rev-vdW-DF2 gives an ordered monolayer of the alkyne C10H18 (Si-H* + R-C≡CH → Si-CH=CHR*, R = octyl) on H–Si(110) (one H on each surface Si) (grafting density 3.19 molecules/nm², 2 per simulation cell) a number of gauche bonds in the tails of 0 per cell, a mean number of bonds to the surface of 1 per molecule and a mean bond length from the molecule's C to the surface's Si of 1.87 Å. rev-vdW-DF2 gives an ordered monolayer of the amine C12H27N (R-NH2 → RNH2*, R = dodecyl) on bare tetragonal SrTiO3(001), TiO2-ended (grafting density 4.95 molecules/nm², 3 per simulation cell) a number of gauche bonds in the tails of 0 per cell, a mean number of bonds to the surface of 1 per molecule and a mean bond length from the molecule's N to the surface's Ti of 2.28 Å. rev-vdW-DF2 gives an ordered monolayer of the thiol C10H5F17S (R-SH → RS* + H*, R = 1H,1H,2H,2H-perfluorodecyl, H* on a surface anion) on unpassivated (010) face of β-Ga2O3 (grafting density 2.91 molecules/nm², 2 per simulation cell) a number of gauche bonds in the tails of 0 per cell, a mean number of bonds to the surface of 1.5 per molecule and a mean bond length from the molecule's S to the surface's Ga of 2.33 Å. rev-vdW-DF2 gives an ordered monolayer of the thiol C8H18S (R-SH → RS* + ½ H2, R = octyl) on pristine (111) facet of Al (grafting density 4.15 molecules/nm², 2 per simulation cell) a number of gauche bonds in the tails of 0 per cell, a mean number of bonds to the surface of 2 per molecule and a mean bond length from the molecule's S to the surface's Al of 2.46 Å. rev-vdW-DF2 gives an ordered monolayer of the carboxylic acid C11H5F17O2 (R-COOH → RCOO* + ½ H2, R = 1H,1H,2H,2H-perfluorodecyl) on pristine (0001) facet of Co (grafting density 2.72 molecules/nm², 1 per simulation cell) a number of gauche bonds in the tails of 0 per cell, a mean number of bonds to the surface of 2 per molecule and a mean bond length from the molecule's O to the surface's Co of 1.97 Å. rev-vdW-DF2 predicts that an ordered monolayer of the alcohol C8H18O (R-OH → RO* + H*, R = octyl, H* on a surface anion) on bare RuO2(110) (2.55 molecules per nm², 1 per cell) (remark: r2SCAN+rVV10's magnetism here may be an artefact; without spin, though the layer may be magnetic) has a number of gauche bonds in the tails of 0 per cell, a mean number of bonds to the surface of 1 per molecule and a bond length from the molecule's O to the surface's Ru of 1.95 Å. rev-vdW-DF2 predicts that an ordered monolayer of the amine C8H19N (R-NH2 → RNH2*, R = octyl) on bare rutile GeO2(110) (2.8 molecules per nm², 1 per cell) (remark: sensitive to the slab's thickness) has a number of gauche bonds in the tails of 0 per cell, a mean number of bonds to the surface of 1 per molecule and a bond length from the molecule's N to the surface's Ge of 2.07 Å. rev-vdW-DF2 predicts that an ordered monolayer of the sulfonic acid C10H5F17O3S (R-SO3H → RSO3* + ½ H2, R = 1H,1H,2H,2H-perfluorodecyl) on pristine (111) facet of Pt (grafting density 3.75 molecules/nm², 1 per simulation cell) (remark: includes a rearrangement of the surface) has a number of gauche bonds in the tails of 0 per cell, a mean number of bonds to the surface of 3 per molecule and a mean bond length from the molecule's O to the surface's Pt of 2.31 Å. rev-vdW-DF2 predicts that an ordered monolayer of the sulfonic acid C8H18O3S (R-SO3H → RSO3* + H*, R = octyl, H* on a surface anion) on uncovered (10-10) surface of hexagonal wurtzite-type ZnO (grafting density 2.98 molecules/nm², 1 per simulation cell) has a number of gauche bonds in the tails of 0 per cell, a mean number of bonds to the surface of 2 per molecule and a mean bond length from the molecule's O to the surface's Zn of 2.01 Å. rev-vdW-DF2 predicts that an ordered monolayer of the thiol C18H38S (R-SH → RS* + ½ H2, R = octadecyl) on pristine (110) facet of Cu (grafting density 4.46 molecules/nm², 2 per simulation cell) (remark: without the metal adatoms that real thiolates bind) has a number of gauche bonds in the tails of 0 per cell, a mean number of bonds to the surface of 2 per molecule and a mean bond length from the molecule's S to the surface's Cu of 2.27 Å. rev-vdW-DF2 predicts that an ordered monolayer of the phosphonic acid C8H19O3P (R-PO(OH)2 → RPO3H* + ½ H2, R = octyl) on pristine ZrN(100) (grafting density 3.82 molecules/nm², 2 per simulation cell) has a number of gauche bonds in the tails of 0 per cell, a mean number of bonds to the surface of 2 per molecule and a mean bond length from the molecule's O to the surface's Zr of 2.21 Å. rev-vdW-DF2 predicts that an ordered monolayer of the phosphonic acid C4H11O3P (R-PO(OH)2 → RPO3H* + H*, R = butyl, H* on a surface anion) on pristine MgO(100) (grafting density 4.55 molecules/nm², 2 per simulation cell) (remark: protons moved, so the layer isn't quite the equation's product; the molecules pull a cation off the surface, and may etch it) has a number of gauche bonds in the tails of 0 per cell, a mean number of bonds to the surface of 4 per molecule and a mean bond length from the molecule's O to the surface's Mg of 2.15 Å.